First-principles data

Task: estimate the harmonic transition-state theory on r²SCAN+rVV10//rev-vdW-DF2 result for the reaction Rh(acac)* + H* → Rh* + Hacac* on Rh(211) (Hacac: acetylacetone (enol), acac: acetylacetonate) (remark: the same calculation in rev-vdW-DF2 missed its lab check on barriers; the saddle is only one stage's, and another may be higher; DFT didn't follow the whole path; the slab's lower magnetic state isn't used).
Answer: log10(k$_f$/s⁻¹) at 200 °C, per site at unit coverages 1.5, log10(k$_f$/s⁻¹) at 300 °C, per site at unit coverages 3.6, log10(k$_f$/s⁻¹) at 400 °C, per site at unit coverages 5.0 and log10 of the reverse rate coefficient in s⁻¹ per surface site at 300 °C, for unit coverages of the reacting species 8.0

Q: What does LAK on r²SCAN geometries give for an O atom (bonded to 3 Ga at 1.84 to 2.03 Å) in amorphous Ga-Zn-O with Ga:Zn = 5:1 (quenched sample no. 1, free of defects) (remark: such values missed their lab check; a learned potential made the glass)?
A: The ¹⁷O quadrupole coupling C_Q (eQV_zz/h) is 5.01 MHz.

Q: What does optB88-vdW//r²SCAN+rVV10 give for the reaction AlMe3 → AlMe2* + Me* (AlMe3 = trimethylaluminium) at a full inhibitor layer of bis(dimethylamino)dimethylsilane (bound by SiMe2(NMe2)2 → SiC6H17N2* + ½ H2; 1.9 per nm²) on bare Ru(0001) (1.57 nm² cell) (remark: not checked against measurements; from a constrained structure, not a true saddle; the inhibitors move aside, over an unknown barrier; the top may be a constrained point on the way into the layer)?
A: The ΔE$_{TS}$ (vs. separated reactants) is -0.20 eV.

Task: estimate the r²SCAN+rVV10 result for Ti(OiPr)4 adsorbed on hydroxylated monoclinic HfO2(-111), with 2.3 terminal OH, 2.3 bridging OH and 2.3 H2O per nm² (coverage 0.57 per nm², intact) (remark: a bond of the surface opens).
Answer: adsorbate charge state from Bader charge analysis (net charge, electron gain negative) -0.03 e and ΔE$_{vac}$ on adsorption -0.52 eV